Computed values

CH₃C(O)₂CHC(C)O adsorbate on Mo(110)
functional: rev-vdW-DF2
remark: this method missed its lab check
formation energy (gas-phase references: CH₄, H₂O, H₂): 2.75 eV

Ge(110), with one H on each top Ge atom, surface Ge atom (bonded to 4 Ge; 2.0 Å below the surface's top heavy atom; one of 12 alike)
functional: r2SCAN ΔSCF on r2SCAN+rVV10 geometries
remark: a 3p hole stands in for the 3d one
Ge 3d5/2 BE (vs. E_vac, one-point calibration to experiment): 33.70 eV
Ge 3d5/2 BE shift from the substrate signal: 0.04 eV
initial-state term of ΔEB(Ge 3d5/2) relative to the substrate line: 0.00 eV
final-state contribution to the Ge 3d5/2 core-level shift relative to the substrate peak: 0.04 eV

Mo/Ta₃SiN₂/Mo via interface, bcc (110) on both sides, with ≈10 Å of melt-quenched Ta₃SiN₂, small samples, N = 3, lowest-energy one taken, film stack named from the bottom layer upward, close-packed directions parallel
functional: RPBE
remark: the same calculation in r2SCAN missed its lab check; a learned potential made the glass
rigid-separation work at the weakest cleavage plane: 4.25 J/m2
work of separation with relaxation, at the weakest rigid cut: 2.52 J/m2
unrelaxed work of separation of the lower Mo/Ta₃SiN₂ interface: 4.71 J/m2
rigid work of adhesion of the Ta₃SiN₂/top Mo interface: 4.64 J/m2

CsCl-type RhMg (Pm3̄m), r²SCAN geometry
functional: LAK
Sharvin conductance per unit area through the (001) plane: 0.960 ×10¹⁵ S/m²
Sharvin conductance per unit area through the (110) plane: 0.965 ×10¹⁵ S/m²
Sharvin conductance per unit area through the (111) plane: 0.997 ×10¹⁵ S/m²

amorphous Al2O3 with 7.2 OH per nm², reaction O-H* + MoO2Cl2 → O-MoO2Cl* + HCl at a full inhibitor layer of trichloro(propyl)silane (bound by Si(nPr)Cl3 + H* → SiC3H7Cl2* + HCl; 2.7 per nm²), 1.11 nm² cell
functional: r2SCAN+rVV10
remark: not checked against measurements; from a constrained structure, not a true saddle; one patch of a glass that a learned potential made; the slab has a lower form
ETS relative to the separated reactants: 0.26 eV
Ea from the adsorbed state: 0.99 eV

amorphous InGaZnO4 of low density (5.24 g/cm³), O atom (of a hydroxyl; neighbours In at 2.27 Å (which has 5 O), In at 2.31 Å (6 O), In at 2.31 Å (5 O); H at 0.997 Å; 1.0 Å from the defect) at interstitial H (charge -1; as a hydroxyl; nearest metals In at 2.6 Å, In at 2.6 Å, Ga at 2.7 Å, Ga at 2.8 Å and In at 2.8 Å)
functional: r2SCAN
remark: not checked against measurements; a learned potential made the glass; metals trap two of the electrons, and in HSE06 such forms are almost never as stable as charge +1; without the cell's charged background, about 0.2 eV higher per unit of positive charge; with the core hole its sign may differ
O 1s XPS binding energy shift (initial-state approximation) referenced to the mean of all O sites in the defect-free film: 0.81 eV
ΔEB(O 1s, initial state) with respect to the same site in the defect-free cell: 0.51 eV

F_Sc in ScSi(010) (Sc termination, depth 4.8 Å), axes c < a < b, F relaxes off the site
functional: BEEF-vdW on rescaled rev-vdW-DF2 geometries
remark: the same calculation in rev-vdW-DF2 missed its lab check on pure metals
substitutional formation energy E_f (μ_F from gaseous HF minus 1/2 H₂, μ_Sc from bulk solid Sc): 2.44 eV

gaseous Rh(OAc)⁺, doublet, cation of: (acetato)rhodium
functional: PBE0-D3(BJ)//ωB97X-D3(BJ)
relative electronic energy of the quartet state (doublet = 0): 0.33 eV